Calculated properties

ordered AlP$_{0.75}$As$_{0.25}$ [Pm] by DFT-PBEsol -> directionally averaged hole effective mass (harmonic mean) 0.385 m_0, Voigt–Reuss–Hill shear modulus 42.48 GPa, E$_{Hill}$ 108.9 GPa, VRH Poisson's ratio 0.281, empirical Vickers hardness estimate 6.414 GPa
PbGeHf$_{2}$O$_{6}$ [P4/mmm] by PBE+U (remark: doubtful) -> directionally averaged hole effective mass (harmonic mean) 1.657 m_0
Cd5Se4Te [I-4m2] by optB88-vdW (remark: doubtful: the gap is so narrow that the bands may be inverted) -> directionally averaged hole effective mass (harmonic mean) 0.095 m_0
ordered Sn$_{0.625}$Ge$_{0.375}$O [P4mm], P4mm atomic arrangement with 50% mixed pairs by optB86b-vdW -> directionally averaged hole effective mass (harmonic mean) 2.572 m_0
Sr$_{2}$ZrSnO$_{6}$ [P4/mmm] by DFT-PBE (remark: doubtful) -> directionally averaged hole effective mass (harmonic mean) 1.195 m_0
NaLiP$_{2}$F$_{12}$ [R$\bar{3}$m] by DFT-PBE (remark: doubtful) -> directionally averaged hole effective mass (harmonic mean) 5.317 m_0
ordered Sn$_{0.5}$Ge$_{0.5}$N [P2$_{1}$/c] by DFT-PBE -> directionally averaged hole effective mass (harmonic mean) 0.687 m_0
Cs$_{2}$AlGaS$_{4}$ [C2], (001) plane strained biaxially by -2.4% by DFT-r2SCAN (remark: doubtful) -> directionally averaged hole effective mass (harmonic mean) 2.001 m_0
Sc$_{2}$InBiO$_{6}$ [Cm] by DFT (LDA) -> directionally averaged hole effective mass (harmonic mean) 1.628 m_0
defect chalcopyrite zinc thiogallate, -1% uniaxial strain parallel to [100] by DFT-PBEsol -> directionally averaged hole effective mass (harmonic mean) 0.505 m_0, E(ε) − E(0) 0.358 meV per atom, axial stress under uniaxial loading (tensile positive) -0.476 GPa
ordered Sn$_{0.125}$Si$_{0.875}$C [R3m], strained +1.2% in shear between [0001] and [1$\bar{1}$00] by revTPSS -> directionally averaged hole effective mass (harmonic mean) 0.595 m_0
trirutile-type magnesium tantalate by RPBE -> directionally averaged hole effective mass (harmonic mean) 1.877 m_0
BaSr$_{2}$MgGe$_{2}$O$_{8}$ [P$\bar{3}$m1], (0001) plane strained biaxially by -3% by PBE+D3(BJ) (remark: doubtful) -> directionally averaged hole effective mass (harmonic mean) 1.461 m_0
InGaZnO4 [R3m], +0.8% biaxial strain in the (0001) plane by RPBE (remark: doubtful) -> directionally averaged hole effective mass (harmonic mean) 1.127 m_0
ordered Si$_{0.5}$Ge$_{2.5}$N$_{4}$ [Pm], (001) plane strained biaxially by +2.4% by TPSS -> directionally averaged hole effective mass (harmonic mean) 1.411 m_0
MgCd2ZnO4 [Pm], +2% uniaxial strain along [001] by DFT-PBEsol -> directionally averaged hole effective mass (harmonic mean) 0.352 m_0, E(ε) − E(0) 1.396 meV per atom, axial stress under uniaxial loading (tensile positive) 1.560 GPa
magnesium metavanadate (MgV$_{2}$O$_{6}$) [C2/m], pressurized to 8 GPa by mBJ -> directionally averaged hole effective mass (harmonic mean) 2.149 m_0
ordered Hf$_{0.25}$Zr$_{0.75}$O$_{2}$ [I$\bar{4}$2m], pressurized to 12 GPa by rVV10 -> directionally averaged hole effective mass (harmonic mean) 1.066 m_0
Ba$_{2}$ScNbO$_{6}$ [P4/mmm], (001) plane strained biaxially by -2% by DFT-PBEsol (remark: doubtful) -> directionally averaged hole effective mass (harmonic mean) 1.578 m_0
Na$_{4}$FeO$_{3}$ [Cc] by DFT-PBEsol (remark: doubtful) -> directionally averaged hole effective mass (harmonic mean) 2.265 m_0
Sr$_{2}$TiSnO$_{6}$ [Fm$\bar{3}$m] by DFT-PBE (remark: doubtful) -> directionally averaged hole effective mass (harmonic mean) 1.118 m_0
Ge3SiO8 [C2/m], -2.4% uniaxial strain along [001] by DFT-r2SCAN -> directionally averaged hole effective mass (harmonic mean) 1.345 m_0, E(ε) − E(0) 4.039 meV per atom, axial stress under uniaxial loading (tensile positive) -5.835 GPa
GaB$_{5}$N$_{4}$P$_{2}$ [Cm] by DFT (LDA) (remark: doubtful) -> directionally averaged hole effective mass (harmonic mean) 0.452 m_0
SrPbF$_{4}$ [R$\bar{3}$m] by DFT-PBEsol -> directionally averaged hole effective mass (harmonic mean) 5.498 m_0
In$_{4}$GaAl$_{2}$P$_{7}$ [R3m], -2% uniaxial strain parallel to [0001] by DFT-PBEsol -> directionally averaged hole effective mass (harmonic mean) 0.222 m_0, E(ε) − E(0) 3.646 meV per atom, axial stress under uniaxial loading (tensile positive) -2.477 GPa
orthorhombic Mg6SSeTe4 [C222] by PBE+D3(BJ) (remark: doubtful) -> directionally averaged hole effective mass (harmonic mean) 0.470 m_0
GeSi$_{2}$ [C2/m], -3% uniaxial strain parallel to [100] by DFT-r2SCAN -> directionally averaged hole effective mass (harmonic mean) 0.192 m_0
SrAl2SnO6 [R3] by DFT-PBE (remark: doubtful) -> directionally averaged hole effective mass (harmonic mean) 2.286 m_0
hafnium silicate (HfSiO$_{4}$) [P$\bar{6}$m2], (0001) plane strained biaxially by -3% by r2SCAN+rVV10 -> directionally averaged hole effective mass (harmonic mean) 1.825 m_0, E(ε) − E(0) 18.70 meV per atom, average in-plane stress (tensile positive) -4.117 GPa
ordered Sn$_{0.5}$Ge$_{0.5}$Se$_{2}$, two-dimensional structure, strained +2.4% along both in-plane axes by DFT-PBE -> directionally averaged hole effective mass (harmonic mean) 0.395 m_0, E(ε) − E(0) 10.98 meV per atom, mean in-plane 2D stress (positive = tensile) 1.732 N/m
NaLaTi2O6 [P4/mmm] by DFT-PBE (remark: doubtful) -> directionally averaged hole effective mass (harmonic mean) 1.264 m_0
Sn8S3Se3Te2 [Pm] by rev-vdW-DF2 -> directionally averaged hole effective mass (harmonic mean) 0.321 m_0